DFT results

compound	space group	method	result	measured
GeBi₂Se₂Te₂	R3̄m	PET-OMat-S (machine-learned potential)	C44 23.56 GPa	-
LaSi₂NbO₈	I4̄m2	SevenNet-0 (machine-learned potential)	C44 39.62 GPa; polycrystalline Poisson's ratio ν (Hill average) 0.357; polycrystalline longitudinal elastic wave velocity vl 7.138 km/s; transverse acoustic velocity vT in polycrystalline form 3.369 km/s; ΘD (elastic) 490.7 K	-
FeCoNi	P3m1	PET-OMat-S (machine-learned potential)	C44 41.17 GPa; polycrystalline Poisson's ratio ν (Hill average) 0.349; polycrystalline longitudinal elastic wave velocity vl 5.297 km/s; transverse acoustic velocity vT in polycrystalline form 2.550 km/s; ΘD (elastic) 382.7 K	FeCoNi (Fm-3m): Poisson's ratio = 0.35 (polycrystal)
HfZrGeSiO8	I-4	SevenNet-l3i5+D3(BJ) (machine-learned potential)	C44 75.05 GPa; highest phonon frequency at q = 0 for the cell used in the calculation 826.6 cm^-1; alloy formation enthalpy from the I4̄ parent compounds Zr₂GeSiO₈ and Hf₂GeSiO₈ 1.814 meV/atom; polycrystalline Poisson's ratio ν (Hill average) 0.329; polycrystalline longitudinal elastic wave velocity vl 7.183 km/s; transverse acoustic velocity vT in polycrystalline form 3.624 km/s	-
Ca₄Sb₂Se	P6̄m2	PET-OMat-S (machine-learned potential)	C44 7.70 GPa	-
ordered CdSe₀.₃₇₅S₀.₁₂₅Te₀.₅	P3m1	SevenNet-0 (machine-learned potential)	C44 8.94 GPa; highest phonon frequency at q = 0 for the cell used in the calculation 228.4 cm^-1; alloy formation enthalpy from the P3m1 parent compounds Cd₂SeTe and Cd₂STe -0.829 meV/atom; polycrystalline Poisson's ratio ν (Hill average) 0.381; polycrystalline longitudinal elastic wave velocity vl 3.034 km/s; transverse acoustic velocity vT in polycrystalline form 1.329 km/s	-
In₃PAs₂	I4̄m2	PBEsol	C44 36.89 GPa; polycrystalline Poisson's ratio ν (Hill average) 0.295; empirically predicted hardness HV 4.210 GPa; polycrystalline longitudinal elastic wave velocity vl 4.244 km/s; transverse acoustic velocity vT in polycrystalline form 2.287 km/s; ΘD (elastic) 252.5 K	-
Sc2Ge2Se5	P-3m1	rVV10	C44 15.01 GPa	-